DFT results

(111)-oriented monoclinic Mg3AuGa3 surface in C2/m, monoclinic / r2SCAN / WF 3.71 eV
BaPdSi in P213, (110) surface / r2SCAN / WF 2.16 eV
TcFe14Co in Cmmm / r2SCAN / volume 11.8 Å^3/atom
(131)-oriented orthorhombic Mn3Al2Ge surface in Cmmm, orthorhombic / r2SCAN / specific surface energy 1.25 J/m2